DFT results

[r²SCAN ΔSCF on HSE06 geometries] SiO2/4H-SiC (polar faces), Si atom (bonded to 4 C at 1.84 to 1.89 Å; 1.8 Å from the defect's centre; 1.4 Å into the 4H-SiC from the interface at the C face (000-1) of 4H-SiC) at a C dangling bond (backed by three Si) (charge 0; spin moment 1 μB; 0.9 Å into the 4H-SiC from the interface at the C face (000-1) of 4H-SiC) in a stack (remark: atoms' shifts narrowly missed their lab check; one small model of the interface; the mean of any spin-split line; the frozen core made Si's shifts 12% too large in test molecules): Si 2p core-level shift relative to the mean binding energy inside defect-free 4H-SiC = -0.05 eV
[HSE06 (partly with r²SCAN force constants) + T-matrix and Boltzmann transport] zincblende boron phosphide [F-43m, #216], point defect Cr_B, 1 × 10^20 defects per cm^3, each with charge +1 and 2 unpaired electrons, no phonon scattering by free carriers (remark: the same calculation in r2SCAN missed its lab check on dopants that give free carriers; leaves out scattering by the defect's spin or reorientation; from a small supercell, whose images affect the defect strongly): average inverse relaxation time for phonon-defect scattering at 1.5 THz (force-constant change ΔK only) = 0.17 ns⁻¹, average inverse relaxation time for phonon-defect scattering at 2 THz (force-constant change ΔK only) = 0.58 ns⁻¹, average inverse relaxation time for phonon-defect scattering at 3 THz (force-constant change ΔK only) = 3.7 ns⁻¹, average inverse relaxation time for phonon-defect scattering at 4 THz (force-constant change ΔK only) = 21 ns⁻¹, average inverse relaxation time for phonon-defect scattering at 6 THz (force-constant change ΔK only) = 150 ns⁻¹, average inverse relaxation time for phonon-defect scattering at 8 THz (force-constant change ΔK only) = 160 ns⁻¹
[transition-state theory on rev-vdW-DF2//r²SCAN+rVV10] bare Mo(110), reaction MoO2Cl2 → MoO2Cl* + Cl* at a full inhibitor layer of butyl(dimethylamino)dimethylsilane (bound by SiMe2(nBu)(NMe2) → SiC8H20N* + ½ H2; 2.0 per nm²), 1.54 nm² cell, gas at 10 Pa (remark: not checked against measurements; an upper limit; the adsorbed precursor is ionized, so this holds only at about one per cell; the inhibitors move aside, over an unknown barrier; with estimated vibrations): log10 of the net rate per site in s⁻¹ at 250 °C, ignoring competing reactions = 4.2, log10 of the net rate per site in s⁻¹ at 400 °C, ignoring competing reactions = 4.2, log10 of the net rate per site in s⁻¹ at 550 °C, ignoring competing reactions = 4.1
[GGA-PBEsol] polar orthorhombic (Pca21) Hf0.5Zr0.5O2 with Gd on 6.25% of the cation sites and compensating vacancies on 1.56% of the O sites, (001) film at +1% biaxial strain, one quasi-random Hf15Zr15Gd2O63 cell, uniform polarization reversal with oxygen crossing the cation planes, through Pbcm (remark: the same calculation in r2SCAN+rVV10 missed its lab check; real films switch at far lower fields): ideal coercive field from the steepest point of the switching energy profile, forward = 16.8 MV/cm, intrinsic coercive field for backward switching, from the steepest slope of the energy path = 16.3 MV/cm
[rev-vdW-DF2] SiH2I2(ads) on Si-terminated MoSi2(112), tetragonal phase: change in zero-point energy upon adsorption = 0.01 eV, Bader net charge Q_ads = 0.06 e, adsorption-induced work function change at a coverage of one adsorbate per 1.24 nm² = -0.44 eV, harmonic ν_max of the adsorbate = 2187 cm⁻¹
[RPBE on r²SCAN geometries] TaSi2 [P6222], interstitial Mo (remark: not checked against measurements): solution energy of Mo relative to bulk Mo = 4.70 eV
[transition-state theory with Eckart tunneling on ωB97M-V//ωB97X-D3(BJ)] gas-phase abstraction Ir(EtCp)(chd) + OH → Ir(cyclo[CH2CHCHCHCHCH])(EtCp) + H2O, chd: 1,3-cyclohexadiene (remark: not checked against measurements; part of the path wasn't followed, so the barrier may be higher; overstated, as the saddle lies below the reactants): log₁₀ of the second-order rate constant (cm³ molecule⁻¹ s⁻¹) in the infinite-pressure limit at 100 °C = -9.8, log₁₀ of the second-order rate constant (cm³ molecule⁻¹ s⁻¹) in the infinite-pressure limit at 200 °C = -10.4, log₁₀ of the second-order rate constant (cm³ molecule⁻¹ s⁻¹) in the infinite-pressure limit at 300 °C = -10.8, log₁₀ of the second-order rate constant (cm³ molecule⁻¹ s⁻¹) in the infinite-pressure limit at 400 °C = -11.1
[rev-vdW-DF2] (111) facet of Al3Sc, Al/Sc-terminated, with adsorbed NH2, slab cell with a surface area of 1.16 nm²: work function of the adsorbate-covered surface at 11.2 per nm² = 2.39 eV, mean Bader charge per adsorbate at 11.2 per nm² = -0.83 e, work function of the adsorbate-covered surface at 12.1 per nm² = 2.41 eV, mean Bader charge per adsorbate at 12.1 per nm² = -0.82 e
[PBE0-D3(BJ)] gas-phase reaction HfFCl3 → HfFCl2 + Cl (remark: not checked against measurements): DH_298 (bond dissociation enthalpy) = 500.6 kJ/mol, reaction entropy at 298 K and 1 bar = 142 J/(mol K)
[BEEF-vdW on rescaled rev-vdW-DF2 geometries] Mg substituting for one Co atom at a depth of 3.0 Å in Co/Si-terminated CoSi(100) (remark: the same calculation in rev-vdW-DF2 missed its lab check on pure metals; the clean slab may be magnetic): E_sub (Mg from Mg(s), Co to FM Co(s)) = 1.91 eV
[r²SCAN+rVV10] Si(100)-(2×1)-H phase with all dimers doubly occupied as H–Si–Si–H, band of the bend of CH bonded to two C and Ru (mixed with the C-C stretch of CH bonded to two C and Ru; the 3rd highest in wavenumber of 6 such; 2 modes per cell) at the reacting site after the step Si-H* + RuCp2 → Si-Ru(C5H5)* + CpH, 1.2 nm² per periodic cell (remark: the product may have lower forms): harmonic band position averaged over modes with intensities as weights = 1067 cm⁻¹
[HSE06 on r²SCAN geometries] a-InGaZnO4 (low density, 5.53 g/cc), In atom (bonded to 4 O; to 5 O without the defect; 3.48 Å from the defect) at interstitial H (charge +1; as a hydroxyl; nearest metals Zn at 2.6 Å, In at 2.7 Å, In at 2.8 Å, Ga at 3.2 Å and Ga at 3.2 Å) (remark: such values missed their lab check, which had only other elements; a learned potential made the glass; includes a lasting rearrangement of the glass): QCC C_Q for In-115 = -301 MHz
[binary-encounter-Bethe (BEB) theory on Hartree-Fock orbitals with an ωB97M-V threshold] gaseous Si(vinyl)F2, name: difluoro(vinyl)silicon (remark: not checked against measurements): total ionization cross section at an incident electron energy of 70 eV = 8.66 Å², total ionization cross section at an incident electron energy of 100 eV = 8.74 Å², total ionization cross section at an incident electron energy of 200 eV = 7.34 Å², total ionization cross section at an incident electron energy of 500 eV = 4.52 Å², total ionization cross section at an incident electron energy of 1000 eV = 2.80 Å²
[transition-state theory on ωB97M-V//r²SCAN+rVV10] a-HfO2 slab with 6.7 surface OH per nm², reaction [C5H9O2]* + HfCp(NMe2)3 → NMe2* + [C5H9O2]Hf(C5H5)(NMe2)2* (HfCp(NMe2)3 = (cyclopentadienyl)tris(dimethylamido)hafnium) at a full inhibitor layer of pivalic acid (bound by tBuCOOH + OH* → C5H9O2* + H2O; 3.3 per nm²), less one molecule per cell,, 1.19 nm² periodic slab, gas held at 10 Pa (remark: not checked against measurements; a product has no bond to the surface, and might desorb; an unconfirmed saddle; one patch of a glass that a learned potential made; with estimated vibrations): log10 of the net rate per site in s⁻¹ at 150 °C, ignoring competing reactions = -14.3, log10 of the net rate per site in s⁻¹ at 250 °C, ignoring competing reactions = -12.7, log10 of the net rate per site in s⁻¹ at 350 °C, ignoring competing reactions = -11.8
[GGA-PBEsol] Ge(100)-(2×1)-H phase with all dimers doubly occupied as H–Ge–Ge–H, band of the skeletal bend at N bonded to two C and Ge (mixed with the Ge-N stretch of N bonded to two C and Ge; skeletal bend at Ge bonded to three Ge and N; one mode per cell) at the reacting site after the step Ge-H* + SiMe3(NMe2) → Ge-NMe2* + SiHMe3, 1.3 nm² per periodic cell (remark: not checked against measurements; the product may have lower forms; rough, from few k-points): IR band intensity per simulation cell (sum over both field directions parallel to the surface) = 15 km/mol
[transition-state theory on optB88-vdW//r²SCAN+rVV10] amorphous Si3N4 with 4.3 NH2 and 4.3 NH per nm², tetrakis(dimethylamido)molybdenum adsorbed, 1.16 nm² cell (remark: not checked against measurements; one patch of a glass that a learned potential made; the reference surface relaxed to a lower form; the slab has a lower form): Arrhenius E_a for molecular desorption at 250 °C = 0.93 eV, log10 k_des (k_des in s⁻¹) for desorption of the intact molecule at 150 °C = 7.5, log10 k_des (k_des in s⁻¹) for desorption of the intact molecule at 250 °C = 9.7, log10 k_des (k_des in s⁻¹) for desorption of the intact molecule at 350 °C = 11.1, log10 k_des (k_des in s⁻¹) for desorption of the intact molecule at 450 °C = 12.1